First-principles data

Formula, Method, Remark, Migration barrier of the pair of substitutional Al and a vacancy on Rh sites (along [001]) [eV], Migration barrier of the pair of substitutional Al and a vacancy on Rh sites (along [1-20]) [eV], Migration barrier of the Al interstitial or interstitialcy (along [001]) [eV], Migration barrier of the Al interstitial or interstitialcy (along [1-20]) [eV]
intergranular diffusion of Al along the Σ5 (210)[001] symmetrical tilt boundary in fcc Rh, RPBE, the same calculation in r2SCAN missed its lab check, 1.19, 1.42, 1.12, 1.60